Calculated properties

SnS<sub>2</sub>-supported SnSSe layer (Se-Sn-S bottom to top) in AbC BcA registry, stacking written from the bottom layer up, anion sites capitalized, lattice mismatch fully accommodated by strain; rev-vdW-DF2 (remark: not checked against measurements); electrostatic potential of the top vacuum region relative to the bottom one: -281.3 mV; ω<sub>shear</sub> (rigid layers): 14.9 cm⁻¹; rigid-layer LBM frequency: 29.8 cm⁻¹
OH-terminated α-cristobalite SiO<sub>2</sub>(101) with 4.9 OH nm⁻² as single silanols, reaction Ga-O-H* + SiMe3(NMe2) → Ga-O-SiMe3* + HNMe2 (next cycle's ligand exchange; following O-H* + GaMe3 → O-GaMe2* + CH4 and then O-GaMe2* + H2O → O-GaMe(OH)* + CH4 and then O-GaMe(OH)* + H2O → O-Ga(OH)2* + CH4; the grafted Ga is bonded to one O and one OH of the surface), simulation box cross-sectional area: 1.63 nm2; transition-state theory on HSE06-D3(BJ)//r²SCAN+rVV10 with a ωB97M-V cluster correction (remark: r2SCAN+rVV10 missed its lab check on barriers; a higher saddle may lie on the way; the barrier may be largely the molecule's release from another site; the starting surface has a lower form); log10(k/s⁻¹) from the adsorbed state at 100 °C: -6.5; log10(k/s⁻¹) from the adsorbed state at 200 °C: -2.6; log10(k/s⁻¹) from the adsorbed state at 300 °C: -0.2; log10(k/s⁻¹) from the adsorbed state at 400 °C: 1.6
bare Mo(110), ordered monolayer of C6H6O (R-OH → RO* + ½ H2, R = phenyl), 3.58 molecules per nm², 1 per cell; BEEF-vdW on rev-vdW-DF2 geometries (remark: not checked against measurements); work function of the bare surface: 4.79 eV
alpha-quartz GeO<sub>2</sub> (#152), complex formed by a P atom occupying a Ge lattice site and a Ge-site vacancy, charge -1, atom: Ge with 5 O at 1.77 to 1.94 Å, 3.1 Å from the defect; PBEsol ΔSCF on r²SCAN geometries (remark: such values missed their lab check); ΔBE(Ge 2p) vs. defect-free bulk: -0.69 eV
HfZrO<sub>4</sub> (#65), Mn atom occupying a Zr lattice site; HSE06 (remark: this method missed its lab check on levels); zero-phonon line (ZPL) for hole capture at q = -2: 2.70 eV; E<sub>rel</sub> (h⁺ capture at q = -2): 1.48 eV; avg. phonon energy (h⁺ capture at q = -2): 62 meV; S (Huang–Rhys, lower bound) for h⁺ capture at q = -2: 23.8; classical barrier ΔE<sub>b</sub> for non-radiative hole capture in the -2 charge state: 0.25 eV; E<sub>em</sub> (radiative h⁺ capture, initial charge -2): 1.22 eV
gas-phase abstraction Rh(EtCp)(CO)2 + F → Rh(cyclo[C(CH2CH2)CHCHCHCH])(CO)2 + HF; ωB97X-D3(BJ); entropy of reaction at 298 K and 1 bar: 24.8 J/(mol K); zero-point energy difference (products minus reactants): -15.6 kJ mol⁻¹
shorted capacitor of polar (Pca21) Hf0.5Zr0.5O2 (001) on Ti-ended TiN(111) and under Nb-ended NbN(111), 8 cation planes thick, ordered alloy, rock-salt TiN and rock-salt NbN strained to fit the film, abrupt single-domain model, polarization counted from cubic fluorite, polarized away from the top interface; r²SCAN+rVV10 (remark: the same calculation in HSE06 missed its lab check; an electrode reconstructed; the film became distorted at an interface); electron SBH at the interface on the tail side of the polarization vector: 1.00 eV; conduction-band offset from the electrode Fermi level (P toward the interface): 0.39 eV; p-type Schottky barrier with polarisation pointing away from the interface: 3.58 eV; p-type Schottky barrier with polarisation pointing towards the interface: 4.19 eV
amorphous Hf<sub>0.5</sub>Zr<sub>0.5</sub>O<sub>2</sub> film on amorphous SiO<sub>2</sub>, Si atom (bonded to 3 O at 1.66 to 1.70 Å and 1 Zr at 2.88 Å; 1.4 Å from the defect's centre; 0.9 Å into the amorphous SiO2 from the interface) at an O vacancy (charge 0; 0.3 Å into the amorphous Hf0.5Zr0.5O2 from the interface) in a stack; r²SCAN ΔSCF on HSE06 geometries (remark: atoms' shifts narrowly missed their lab check; one small model of the interface; the frozen core made Si's shifts 12% too large in test molecules); ΔE<sub>B</sub>(Si 2p) relative to the same atom in the defect-free system: -1.44 eV
monoclinic ZrO2 (P21/c), Tc on Zr's site, net spin 3 μB at charge 0 and 2 μB at charge -1; DD-r²SCAN (remark: the host also self-traps holes; such values missed their lab check); photoluminescence linewidth at 0 K for recombination of a valence-band hole with the defect in charge state -1: 0.56 eV
4H-SiC (#186), complex formed by a Si-on-C antisite and a vanadium atom occupying a Si lattice site, 4H polytype, charge 0, spin 1/2, on the quasi-cubic site of C and the quasi-cubic site of Si, about C1 symmetry, nucleus: C with 3 Si at 1.86 to 1.90 Å and 1 V at 1.90 Å, 1.9 Å from the atom with the most spin; DD-PBE0 on HSE06 geometries; isotropic HFCC for ¹³C: -15.1 MHz; ¹³C anisotropic hyperfine parameter b (A∥ = a + 2b): -1.61 MHz; integrated spin magnetization in the atom's Voronoi volume: -0.032 electrons
amorphous Ga-Zn oxide (Ga:Zn = 1:1), O atom (bonded to 1 Ga and 2 Zn; 3.11 Å from the defect) at an O vacancy holding two H (charge 0; as two H on metals; the missing O was bonded to 1 Ga and 2 Zn; nearest metals Ga at 1.8 Å, Zn at 2.0 Å, Zn at 2.1 Å, Zn at 2.8 Å and Zn at 3.7 Å); r²SCAN (remark: not checked against measurements; a learned potential made the glass; with the core hole its sign may differ); ΔE<sub>B</sub>(O 1s, initial state) with respect to the pristine-film O average: -0.49 eV; initial-state O 1s core-level binding energy shift relative to the same atom in the defect-free structure: -0.07 eV
amorphous Ga-Zn oxide (Ga:Zn = 5:1), O atom (bonded to 3 Ga at 1.85 to 1.90 Å) (the lower in coupling of 2 such), defect-free, quenched sample 3; LAK on r²SCAN geometries (remark: such values missed their lab check; a learned potential made the glass); C_Q(¹⁷O): 4.71 MHz
(10-14) surface of CoCl<sub>2</sub> with one extra CoCl<sub>2</sub> unit, reaction Co* + 2 Cl* + 2 NH3(g) → CoCl2(NH3)2(g) at the added Co atom (originally bonded to 4 Cl), periodic surface cell, 1.49 nm² in area; HSE06-D3(BJ)//r²SCAN+rVV10 (remark: not checked against measurements; another spin state is close in energy); energy of the overall reaction per atom removed: -0.88 eV
pristine iridium (111) substrate, C atom (bonded to 3 H and N; one of 4 alike) of intact adsorbed Zr(NEtMe)4, adsorbed at an areal density of 0.63/nm²; r²SCAN+rVV10; minimum C–H bond length: 1.09 Å; longest C-H bond distance: 1.10 Å; carbon–nitrogen bond length: 1.47 Å; height z (z = 0 at the top heavy atom of the adsorbate-free surface): 2.9 Å
Ia-3 phase of In<sub>2</sub>O<sub>3</sub> with selenium incorporated at 3.12% of its indium sites (9.5×10²⁰ dopants per cm³), periodic supercell, dopant charge state q = 0, site next to 6 O, undoped r2SCAN cell parameters, site point group 1, SOC not included; LAK on r²SCAN geometries (remark: the same calculation in HSE06 missed its lab check; another form is close in energy, and other methods may prefer it); calculated Δ(E<sub>C</sub> − E<sub>V</sub>) on doping for the host-like band edges: 0.190 eV
oxidative addition (OA) saddle point of the gas-phase reaction Mo(CH<sub>2</sub>CHCHCH<sub>2</sub>)<sub>2</sub> + Si<sub>2</sub>H<sub>6</sub> → Mo(CH<sub>2</sub>CHCHCH<sub>2</sub>)<sub>2</sub>(SiH<sub>3</sub>)<sub>2</sub>, on the triplet potential energy surface; ωB97X-D3(BJ); length of the breaking Si–Si bond: 2.46 Å; Mayer bond order (MBO) of the Si–Si bond being broken: 0.66; r(Mo–Si) of the shorter forming bond: 2.48 Å; Mo-Si Mayer bond order of the shorter forming bond: 0.68; Mo-Si distance of the longer forming bond: 3.05 Å; Mayer bond index of the longer forming Mo-Si bond: 0.23